PrYO₂Te (space group P4/nmm, no. 129), temperature: 300, mass of: Y, mass: 165.0 by Boltzmann equation in r²SCAN, with Y's mass set to 165 → mean lattice thermal conductivity at 300 K by the Boltzmann equation in r2SCAN, with one element's mass changed 4.07 W/(m K), lattice thermal conductivity in its best direction at 300 K by the Boltzmann equation in r2SCAN, with one element's mass changed 5.48 W/(m K), lattice thermal conductivity in its worst direction at 300 K by the Boltzmann equation in r2SCAN, with one element's mass changed 1.26 W/(m K), ratio of the best direction's lattice thermal conductivity to the worst's at 300 K by the Boltzmann equation in r2SCAN, with one element's mass changed 4.37, mean lattice thermal conductivity with one isotope of each element at 300 K by the Boltzmann equation in r2SCAN, with one element's mass changed 4.10 W/(m K), mean width of the phonons, as a share of their frequency, at 300 K by the Boltzmann equation in r2SCAN, with one element's mass changed 2.1 %
Tb4CdO4Cl6 (space group P-3m1), temperature: 300, mass of: Cd, mass: 24.3 by Boltzmann equation in r²SCAN+rVV10, with Cd's mass set to 24.3 → mean lattice thermal conductivity at 300 K by the Boltzmann equation in r2SCAN, with one element's mass changed 9.64 W/(m K), lattice thermal conductivity in its best direction at 300 K by the Boltzmann equation in r2SCAN, with one element's mass changed 14.17 W/(m K), lattice thermal conductivity in its worst direction at 300 K by the Boltzmann equation in r2SCAN, with one element's mass changed 0.57 W/(m K), ratio of the best direction's lattice thermal conductivity to the worst's at 300 K by the Boltzmann equation in r2SCAN, with one element's mass changed 24.86, mean lattice thermal conductivity with one isotope of each element at 300 K by the Boltzmann equation in r2SCAN, with one element's mass changed 9.75 W/(m K), mean width of the phonons, as a share of their frequency, at 300 K by the Boltzmann equation in r2SCAN, with one element's mass changed 1.4 %
SrCaAs2 (space group P-62m), temperature: 300, grain: 50, mass of: Sr, mass: 40.1 by Boltzmann equation in r²SCAN+rVV10, with Sr's mass set to 40.1 → mean lattice thermal conductivity at 300 K by the Boltzmann equation in r2SCAN, with one element's mass changed 4.79 W/(m K), lattice thermal conductivity in its best direction at 300 K by the Boltzmann equation in r2SCAN, with one element's mass changed 4.91 W/(m K), lattice thermal conductivity in its worst direction at 300 K by the Boltzmann equation in r2SCAN, with one element's mass changed 4.55 W/(m K), ratio of the best direction's lattice thermal conductivity to the worst's at 300 K by the Boltzmann equation in r2SCAN, with one element's mass changed 1.08, mean lattice thermal conductivity with one isotope of each element at 300 K by the Boltzmann equation in r2SCAN, with one element's mass changed 4.81 W/(m K), mean width of the phonons, as a share of their frequency, at 300 K by the Boltzmann equation in r2SCAN, with one element's mass changed 1.4 %
SmOI (space group P4/nmm, no. 129), temperature: 300, mass of: I, mass: 210.0 by Boltzmann equation in r²SCAN+rVV10, with I's mass set to 210 → mean lattice thermal conductivity at 300 K by the Boltzmann equation in r2SCAN, with one element's mass changed 4.94 W/(m K), lattice thermal conductivity in its best direction at 300 K by the Boltzmann equation in r2SCAN, with one element's mass changed 7.00 W/(m K), lattice thermal conductivity in its worst direction at 300 K by the Boltzmann equation in r2SCAN, with one element's mass changed 0.82 W/(m K), ratio of the best direction's lattice thermal conductivity to the worst's at 300 K by the Boltzmann equation in r2SCAN, with one element's mass changed 8.53, mean lattice thermal conductivity with one isotope of each element at 300 K by the Boltzmann equation in r2SCAN, with one element's mass changed 4.98 W/(m K), mean width of the phonons, as a share of their frequency, at 300 K by the Boltzmann equation in r2SCAN, with one element's mass changed 1.4 %
KIrS2 (space group R-3m), temperature: 300, mass of: K, mass: 85.5 by Boltzmann equation in r²SCAN, with K's mass set to 85.5 → mean lattice thermal conductivity at 300 K by the Boltzmann equation in r2SCAN, with one element's mass changed 10.90 W/(m K), lattice thermal conductivity in its best direction at 300 K by the Boltzmann equation in r2SCAN, with one element's mass changed 14.61 W/(m K), lattice thermal conductivity in its worst direction at 300 K by the Boltzmann equation in r2SCAN, with one element's mass changed 3.50 W/(m K), ratio of the best direction's lattice thermal conductivity to the worst's at 300 K by the Boltzmann equation in r2SCAN, with one element's mass changed 4.17, mean lattice thermal conductivity with one isotope of each element at 300 K by the Boltzmann equation in r2SCAN, with one element's mass changed 11.15 W/(m K), mean width of the phonons, as a share of their frequency, at 300 K by the Boltzmann equation in r2SCAN, with one element's mass changed 0.8 %
KBeSb (space group P-6m2), temperature: 300, grain: 50, mass of: Be, mass: 65.4 by Boltzmann equation in r²SCAN, with Be's mass set to 65.4 → mean lattice thermal conductivity at 300 K by the Boltzmann equation in r2SCAN, with one element's mass changed 6.79 W/(m K), lattice thermal conductivity in its best direction at 300 K by the Boltzmann equation in r2SCAN, with one element's mass changed 9.41 W/(m K), lattice thermal conductivity in its worst direction at 300 K by the Boltzmann equation in r2SCAN, with one element's mass changed 1.55 W/(m K), ratio of the best direction's lattice thermal conductivity to the worst's at 300 K by the Boltzmann equation in r2SCAN, with one element's mass changed 6.06, mean lattice thermal conductivity with one isotope of each element at 300 K by the Boltzmann equation in r2SCAN, with one element's mass changed 6.84 W/(m K), mean width of the phonons, as a share of their frequency, at 300 K by the Boltzmann equation in r2SCAN, with one element's mass changed 1.4 %
YMg₂ZnN₃ (space group P6₃/mmc, no. 194), temperature: 300, mass of: Mg, mass: 65.4 by Boltzmann equation in r²SCAN, with Mg's mass set to 65.4 → mean lattice thermal conductivity at 300 K by the Boltzmann equation in r2SCAN, with one element's mass changed 11.10 W/(m K), lattice thermal conductivity in its best direction at 300 K by the Boltzmann equation in r2SCAN, with one element's mass changed 12.61 W/(m K), lattice thermal conductivity in its worst direction at 300 K by the Boltzmann equation in r2SCAN, with one element's mass changed 8.07 W/(m K), ratio of the best direction's lattice thermal conductivity to the worst's at 300 K by the Boltzmann equation in r2SCAN, with one element's mass changed 1.56, mean lattice thermal conductivity with one isotope of each element at 300 K by the Boltzmann equation in r2SCAN, with one element's mass changed 11.79 W/(m K), mean width of the phonons, as a share of their frequency, at 300 K by the Boltzmann equation in r2SCAN, with one element's mass changed 1.4 %
BaTe2O5 (space group P2/c), temperature: 300, mass of: Ba, mass: 226.0 by Boltzmann equation in r²SCAN, with Ba's mass set to 226 → mean lattice thermal conductivity at 300 K by the Boltzmann equation in r2SCAN, with one element's mass changed 1.85 W/(m K), lattice thermal conductivity in its best direction at 300 K by the Boltzmann equation in r2SCAN, with one element's mass changed 2.87 W/(m K), lattice thermal conductivity in its worst direction at 300 K by the Boltzmann equation in r2SCAN, with one element's mass changed 1.28 W/(m K), ratio of the best direction's lattice thermal conductivity to the worst's at 300 K by the Boltzmann equation in r2SCAN, with one element's mass changed 2.24, mean lattice thermal conductivity with one isotope of each element at 300 K by the Boltzmann equation in r2SCAN, with one element's mass changed 1.86 W/(m K), mean width of the phonons, as a share of their frequency, at 300 K by the Boltzmann equation in r2SCAN, with one element's mass changed 3.1 %
ZnRh2O4 (space group Fd-3m), temperature: 300, mass of: O, mass: 48.0 by Boltzmann equation in r²SCAN, with O's mass set to 48 → mean lattice thermal conductivity at 300 K by the Boltzmann equation in r2SCAN, with one element's mass changed 30.40 W/(m K), lattice thermal conductivity in its best direction at 300 K by the Boltzmann equation in r2SCAN, with one element's mass changed 30.40 W/(m K), lattice thermal conductivity in its worst direction at 300 K by the Boltzmann equation in r2SCAN, with one element's mass changed 30.40 W/(m K), ratio of the best direction's lattice thermal conductivity to the worst's at 300 K by the Boltzmann equation in r2SCAN, with one element's mass changed 1.00, mean lattice thermal conductivity with one isotope of each element at 300 K by the Boltzmann equation in r2SCAN, with one element's mass changed 30.70 W/(m K), mean width of the phonons, as a share of their frequency, at 300 K by the Boltzmann equation in r2SCAN, with one element's mass changed 0.6 %
Ba₃SrB₈S₁₆ (space group P422, no. 89), temperature: 300, mass of: Sr, mass: 137.3 by Boltzmann equation in r²SCAN, with Sr's mass set to 137.3 → mean lattice thermal conductivity at 300 K by the Boltzmann equation in r2SCAN, with one element's mass changed 7.86 W/(m K), lattice thermal conductivity in its best direction at 300 K by the Boltzmann equation in r2SCAN, with one element's mass changed 18.63 W/(m K), lattice thermal conductivity in its worst direction at 300 K by the Boltzmann equation in r2SCAN, with one element's mass changed 2.48 W/(m K), ratio of the best direction's lattice thermal conductivity to the worst's at 300 K by the Boltzmann equation in r2SCAN, with one element's mass changed 7.50, mean lattice thermal conductivity with one isotope of each element at 300 K by the Boltzmann equation in r2SCAN, with one element's mass changed 8.25 W/(m K), mean width of the phonons, as a share of their frequency, at 300 K by the Boltzmann equation in r2SCAN, with one element's mass changed 1.6 %
DyYO₂Te (space group P2₁/c, no. 14), temperature: 300, mass of: Y, mass: 162.5 by Boltzmann equation in r²SCAN, with Y's mass set to 162.5 → mean lattice thermal conductivity at 300 K by the Boltzmann equation in r2SCAN, with one element's mass changed 5.21 W/(m K), lattice thermal conductivity in its best direction at 300 K by the Boltzmann equation in r2SCAN, with one element's mass changed 7.52 W/(m K), lattice thermal conductivity in its worst direction at 300 K by the Boltzmann equation in r2SCAN, with one element's mass changed 1.72 W/(m K), ratio of the best direction's lattice thermal conductivity to the worst's at 300 K by the Boltzmann equation in r2SCAN, with one element's mass changed 4.36, mean lattice thermal conductivity with one isotope of each element at 300 K by the Boltzmann equation in r2SCAN, with one element's mass changed 5.26 W/(m K), mean width of the phonons, as a share of their frequency, at 300 K by the Boltzmann equation in r2SCAN, with one element's mass changed 1.4 %
rhombohedral perovskite LaGaO₃, temperature: 300, grain: 20, mass of: Ga, mass: 27.0 by Boltzmann equation in r²SCAN, with Ga's mass set to 27 → mean lattice thermal conductivity at 300 K by the Boltzmann equation in r2SCAN, with one element's mass changed 4.49 W/(m K), lattice thermal conductivity in its best direction at 300 K by the Boltzmann equation in r2SCAN, with one element's mass changed 5.39 W/(m K), lattice thermal conductivity in its worst direction at 300 K by the Boltzmann equation in r2SCAN, with one element's mass changed 4.04 W/(m K), ratio of the best direction's lattice thermal conductivity to the worst's at 300 K by the Boltzmann equation in r2SCAN, with one element's mass changed 1.33, mean lattice thermal conductivity with one isotope of each element at 300 K by the Boltzmann equation in r2SCAN, with one element's mass changed 4.51 W/(m K), mean width of the phonons, as a share of their frequency, at 300 K by the Boltzmann equation in r2SCAN, with one element's mass changed 3.8 %